Simulation summary

unsupported (010) nanosheet comprising 2 cationic layers of orthorhombic Pca21-HfO₂, polar c axis, coverage of 2 H₂O per 26 Å² on each face
functional: r²SCAN+rVV10
remark: not checked against measurements; the bare film is only metastable; sensitive to the arrangement of H
IP − IP_bare (each from the bulk valence band edge and averaged over both faces): -0.48 eV